Computed values

r2SCAN on r2SCAN+rVV10 geometries gives a free-standing (111) slab of polar orthorhombic (Pca21) HfO₂ with 5 cation layers (polar axis: c, surface substitution: O by NH, 4 per face, cell area: 45 Å²) (remark: not checked against measurements; sensitive to the arrangement of H) a difference in vacuum energy level, positively poled face minus negatively poled face of -1.43 eV. r2SCAN ΔSCF on r2SCAN+rVV10 geometries gives a W atom (in a molecule with no bond to the surface; bonded to 4 N) of intact adsorbed W(NtBu)2(NMe2)2 on (101) face of alpha-cristobalite SiO₂ with 2.4 O-bound trimethylsilyl groups and 2.4 OH groups per square nanometre (surface coverage 0.61 nm⁻²) (remark: not checked against measurements; one of several forms of this termination; less sure for a transition metal in a compound) a core-level W 4f7/2 binding-energy shift (relative to W bonded to 4 N in gaseous W(NtBu)2(NMe2)2) of -0.65 eV, an initial-state part of the W 4f7/2 shift (relative to W bonded to 4 N in gaseous W(NtBu)2(NMe2)2) of -0.07 eV and a final-state (screening) part of the W 4f7/2 shift (relative to W bonded to 4 N in gaseous W(NtBu)2(NMe2)2) of -0.58 eV. HSE06//r2SCAN+rVV10 predicts that the reaction OH(surface) + 1/2 Br2(g) → Br(surface) + 1/2 O2(g) + 1/2 H2(g) on GaN(101̄0) terminated by one OH per top Ga and one H per top N, after OH→Br substitution of 4.1 per nm² (surface unit cell of 0.99 nm²) (remark: not checked against measurements) has an integral reaction energy at this coverage, averaged from zero coverage of 1.57 eV. r²SCAN gives a Zn atom (bonded to 4 O; 3.13 Å from the defect) at an O vacancy holding one H (charge -1; as H on metal; the missing O was bonded to 1 In, 1 Ga and 1 Zn; nearest metals Zn at 1.7 Å, Ga at 1.7 Å, In at 2.3 Å, In at 2.8 Å and Zn at 3.2 Å) in a-InGaZnO (In:Ga:Zn = 2:1:3) (remark: such values missed their lab check; a learned potential made the glass; it may ionize in a larger cell; metals trap two of the electrons, and in HSE06 such forms are almost never as stable as charge +1) a zinc-67 quadrupolar coupling C_Q of 28.4 MHz and a η (EFG) of 0.43. PBE0-D3(BJ)/SMD//B3LYP-D4 gives the scission of the Si–O bond of Si(CH₂OH)(OH)₂-OSiH₃, a cluster model of a low-κ film or a silane monolayer, by HF together with H₃O⁺ in water (microsolvated by 3 additional H2O, c(preassociated etchant) = 1 mol/L, associative path) (remark: this method missed its lab check; the change with temperature is unreliable) a log10(k_Eyring/s⁻¹) per bond at 80 °C with 1 mol/L pre-associated etchant of 4.2. rev-vdW-DF2 with HSE06 band edges gives La on Cd's site in zinc-blende CdTe (F-43m) (with the pure elements as reservoirs) (remark: not checked against measurements) a defect formation energy with EF halfway between the VBM and CBM of -1.55 eV and a q minimizing the formation energy E_f(q) at EF = Eg/2 above the VBM of 1 e. rev-vdW-DF2 gives the band of the bend of CH bonded to two C and Co (mixed with the C-C stretch of CH bonded to two C and Co; the 4th highest in wavenumber of 6 such; 2 modes per cell) at the reacting site after the step CoCp(CO)2 → Co(C5H5)(CO)* + CO* on bare Rh(111) (1.0 nm² cell) (remark: not checked against measurements; the product may have lower forms) an out-of-plane IR intensity per cell of 0.4 km/mol. GGA-PBEsol gives layered hexagonal (held flat) ZnO with Ga on 4.17% of the cation sites and compensating vacancies on 2.08% of the cation sites (stress-free, one quasi-random Zn45Ga2O48 cell) (remark: not checked against measurements) a total energy difference with respect to the wurtzite phase of 105.9 meV per formula unit. r2SCAN+rVV10 gives the band of the scissor of GeH2 bonded to Ge (mixed with the scissor of GeH2 bonded to two Ge; one mode per cell) at the reacting site after the step Ge2H6(g) → Ge2H5* + H* (at the two atoms of one dimer (bare Ge and bare Ge)) on clean, 2×1-reconstructed (001) face of silicon (2.4 nm² supercell) (remark: not checked against measurements; the product may have lower forms) an out-of-plane IR intensity per cell of 0.8 km/mol. r2SCAN+rVV10 gives the reaction N-SiHCl2* + H → N-SiCl2* + H2 (hydrogen abstraction by a radical; following N-H* + SiHCl3 → N-SiHCl2* + HCl; the grafted Si is bonded to one NH of the surface) on β-Si3N4(0001) with 6.0 NH2 and 6.0 NH per nm² (1.50 nm² cell) (remark: not checked against measurements; no saddle was found) an ETS − EIS (activation barrier from the start of the path) of 0.00 eV and an overall energy barrier including desorption (largest rise from any state to a subsequent one) of 0.05 eV. r2SCAN+rVV10 gives the reaction O-H* + Sn(iPr)(NMe2)3 → O-Sn(iPr)(NMe2)2* + HNMe2 (first ligand exchange) on hydroxylated α-Al2O3(0001), with 15.3 bridging OH per nm² (1.37 nm² cell) (remark: the saddle may be that of another motion; so low a frequency is only rough) a lower limit for the imaginary reaction-coordinate frequency of the activated complex of 39 cm^-1. HSE06 on r2SCAN geometries gives an O atom (bonded to 3 In and 1 Ga at 1.85 to 2.49 Å) in a-InGaO (In:Ga = 1:1) (quenched, defect-free, sample ID 5) (remark: such values missed their lab check; a learned potential made the glass) an electric quadrupole coupling constant C_Q of the O-17 nucleus of 3.89 MHz. PBEsol ΔSCF on r2SCAN+rVV10 geometries gives an F atom (bonded to 2 Ti of the surface) of reacted F2 (split into 2 × F (on Ti)) on chlorinated rutile TiO2(110), with 2.6 terminal Cl and 2.6 bridging Cl per nm² (surface coverage 0.87 nm⁻²) (remark: not checked against measurements; other products may be lower) a F 1s binding energy minus that of F bonded to F in gaseous F₂ of -5.91 eV. optB88-vdW//rev-vdW-DF2 predicts that the reaction CH3CHOH* → CH3CHO* + H* on Pt(111) (remark: the same calculation in rev-vdW-DF2 missed its lab check) has a forward activation barrier from the adsorbed reactant of 0.68 eV. transition-state theory on r2SCAN+rVV10 gives the reaction ZnEt2 → ZnEt* + Et* (dissociative adsorption) on single sheet of h-BN (1.35 nm² surface cell) (remark: this method missed its lab check on barriers) a lg(k/s⁻¹) for passage over the barrier from the adsorbed state at 300 °C of -0.5 and a lg(k/s⁻¹) for passage over the barrier from the adsorbed state at 400 °C of 1.3. DD-PBE0 on HSE06 geometries gives Be on Al's site next to a vacancy of Al in wurtzite AlN (P63mc) (charge -1, spin 3/2, about Cs symmetry, nucleus: Al with 4 N at 1.87 to 1.91 Å, 1.87 Å from the atom with the most spin, mean of 2 alike) (remark: a state with opposed spins is lower; the ground state is unsure; the isotropic part lacks core polarization) a ²⁷Al Fermi contact coupling A_iso of -10.2 MHz and a b(²⁷Al) = (A∥ − A_iso)/2 of 0.31 MHz. harmonic transition-state theory on r2SCAN+rVV10//rev-vdW-DF2 predicts that the reaction H2* → 2 H* on Al/Rh-terminated RhAl(110) precovered with 6.9 Cl per nm² (1.01 nm² cell) (remark: the same calculation in rev-vdW-DF2 missed its lab check on clean surfaces' barriers) has a log10 k_fwd (s⁻¹) at 200 °C of 13.0, a log10 k_fwd (s⁻¹) at 300 °C of 13.1, a log10 k_fwd (s⁻¹) at 400 °C of 13.1 and a log10(k_rev/s⁻¹) at 300 °C, per site at unit coverages of 8.5. ωB97M-V//r2SCAN+rVV10 gives the reaction Co* + 2 Cl* + N2H4(g) → Co vacancy + CoCl2(N2H4)(g) at a top Co atom (originally bonded to 5 Cl) on CoCl₂ (101̄4) surface (surface unit cell of 1.49 nm²) (remark: not checked against measurements) an energy change of the overall reaction per etched atom of 1.86 eV. rev-vdW-DF2 predicts that the band of the C-H stretch of CH3 bonded to N (the highest in wavenumber of 7 such; 2 modes per cell) at the reacting site after the step Ta(NMe2)5 → Ta(NMe2)4* + NMe2* on bare Ru(0001) (1.0 nm² cell) (remark: not checked against measurements; the product may have lower forms) has an out-of-plane IR intensity per cell of 0.1 km/mol. DD-PBE0 on HSE06 geometries predicts that the S_C–N_C center in C (carbon) (Fd3̄m) (charge 0, spin 1/2, about Cs symmetry, nucleus: S with 3 C at 1.67 to 1.77 Å, part of the defect and with the most spin) (remark: this charge is never the stable one) has a ³³S NQCC of 33.4 MHz and a site spin magnetisation (Voronoi-cell integration) of 0.262 electrons. r2SCAN+rVV10 predicts that one Xe atom in TiSi₂O₆ with an amorphous structure (at one cell's bottleneck, in a ring of 4 Ti, 4 Si and 8 O atoms, centred 1.75 Å from the nearest atom of the undisturbed glass, closest contact Xe to O 2.91 Å, at the transition state) (remark: a learned potential made the glass; bonds of the glass change) has a Bader atomic charge Q(Xe) of 0.07 e, a maximum atomic displacement of the glass of 1.31 Å and a glass-network distortion energy ΔE_dist of 1.89 eV. r2SCAN on HSE06 geometries predicts that F on O's site next to Ga on Mg's site in MgO (Fm-3m) (charge +1, spin 1/2, about C4v symmetry, nucleus: Mg with 6 O at 2.07 to 2.11 Å, 4.24 Å from the atom with the most spin, mean of 4 alike) (remark: this charge is never the stable one) has a ²⁵Mg nuclear quadrupole coupling constant of -0.73 MHz and a site spin magnetisation (Voronoi-cell integration) of 0.008 electrons. LAK on r2SCAN geometries gives an O atom (bonded to 1 In and 2 Ga; 2.56 Å from the defect) at an O vacancy holding one H (charge +1; as H on metal; the missing O was bonded to 2 In and 1 Ga; nearest metals Ga at 1.9 Å, In at 1.9 Å, In at 2.5 Å, Ga at 2.9 Å and Zn at 3.0 Å) in amorphous In-Ga-Zn oxide (In:Ga:Zn = 2:3:1) (remark: such values missed their lab check; a learned potential made the glass) an electric quadrupole coupling constant C_Q of the O-17 nucleus of 5.74 MHz. B3LYP-D4/C-PCM predicts that the aqueous wet-etch step in which water, with help from NH₃, breaks the Si-C bond of the low-k OSG model Si(OSiH₃)₂(OH)-CH₃ (associative pathway, 3 additional explicit waters, etchant concentration 1 mol/L) (remark: this method missed its lab check) has a ΔG at 25 °C from the lower to the upper of the two points defining the ωB97M-V barrier of 181.0 kJ/mol. G0W0@ωB97X-D3(BJ)//ωB97X-D3(BJ) predicts that gaseous RuCp2 (name: bis(cyclopentadienyl)ruthenium) (remark: not checked against measurements) has a BE of occupied level 13 (levels counted from the highest, degeneracies grouped) of 26.8 eV. harmonic transition-state theory on rev-vdW-DF2 predicts that the surface reaction SiH₃CH₃* → CH₃* + SiH₃* on CoSi(100) (Co/Si termination) precovered with 0.6 iPr-dad/nm² (1.56 nm² cell, iPr-dad: 1,4-diisopropyl-1,4-diazabutadiene) (remark: this method missed its lab check on clean surfaces' barriers; an adsorbed state may be short-lived; it may split as it lands; the barrier may be too high, as the path starts above the reactants' lowest state) has a log10 k_fwd (s⁻¹) at 200 °C of -0.7, a log10 k_fwd (s⁻¹) at 300 °C of 1.5 and a log10 k_fwd (s⁻¹) at 400 °C of 3.1. detailed balance with unit sticking on r2SCAN+rVV10//rev-vdW-DF2 gives MoH2Cp2 adsorbed on Mo(110) (remark: the same calculation in rev-vdW-DF2 missed its lab check on binding energies; an adsorbate's ring lies on the surface, and has nearly left its metal; some starts fell apart, so it may be short-lived) a log₁₀ of the desorption rate coefficient in s⁻¹ at 200 °C of -36.9, a log₁₀ of the desorption rate coefficient in s⁻¹ at 300 °C of -27.4 and a log₁₀ of the desorption rate coefficient in s⁻¹ at 400 °C of -20.7. DD-PBE0 on HSE06 geometries gives the Ta_Hf–N_O center in ordered Hf₀.₅Zr₀.₅O₂ (Pc) (polar orthorhombic phase, Hf and Zr in alternate (001) planes, charge -1, spin 1/2, on the O site with 2 Hf and 2 Zr at a mean 2.19 Å, about C1 symmetry, nucleus: Zr with 7 O at 2.04 to 2.25 Å, 3.46 Å from the atom with the most spin) (remark: hardly checked against measurements for such a metal; the isotropic part lacks core polarization) a ⁹¹Zr anisotropic hyperfine coupling constant b (A∥ = a + 2b) of 0.58 MHz. HSE predicts that an Al vacancy near the interface of Si3N4 on the polar faces of Al0.25Ga0.75N (1.4 Å into the Al0.25Ga0.75N from interface 2, the N face, (000-1), of Al0.25Ga0.75N against Si3N4, at a site bonded to 4 N) (remark: one site in one model; a metastable level; includes a wider rearrangement of the stack; this method missed its lab check) has a Fermi level above the amorphous Si₃N₄ VBM at which charge states +2 and +1 have equal formation energy of 0.75 eV and a thermodynamic transition level (+2/+1), energy below the conduction band minimum of amorphous Si₃N₄ of 3.69 eV. HSE06 on r2SCAN geometries predicts that an O atom (bonded to 1 Ga and 2 Zn; 2.74 Å from the defect) at an O vacancy holding one H (charge -1; as H on metal; the missing O was bonded to 4 Zn; nearest metals Zn at 1.6 Å, Zn at 1.8 Å, Zn at 2.1 Å, Zn at 2.3 Å and Zn at 3.1 Å) in a-GaZnO (Ga:Zn = 1:5) (remark: such values missed their lab check; a learned potential made the glass; it may ionize in a larger cell; metals trap two of the electrons, and in HSE06 such forms are almost never as stable as charge +1) has an electric quadrupole coupling constant C_Q of the O-17 nucleus of 4.99 MHz. HSE06 ΔSCF on r2SCAN+rVV10 geometries gives a C atom (bonded to 2 H, O and C) of intact adsorbed EtOH on bare zinc-blende ZnS(110) (surface coverage 0.82 nm⁻²) (remark: not checked against measurements) a C 1s binding energy shift relative to gas-phase C2H5OH (C bonded to 2 H, O and C) of -0.30 eV. LAK on r2SCAN geometries predicts that a Ga atom (neighbours O at 1.77, 1.81, 1.86 and 1.90 Å; nearest metal Ga at 2.82 Å; 5.41 Å from the defect) at an O vacancy holding one H (charge 0; as H on metal; the missing O was bonded to 3 Ga; nearest metals Ga at 1.5 Å, Ga at 2.0 Å, Ga at 3.0 Å, Ga at 3.2 Å and Ga at 3.3 Å) in glassy Ga₂O₃ (remark: a learned potential made the glass; this form is never the stable one in HSE06) has an atomic s spin population ρs in the PAW sphere of 0.003 electrons, an α minus β p-electron population in the atom's PAW sphere of 0.002 electrons and a d-projected spin population within the atomic PAW sphere of 0.000 electrons.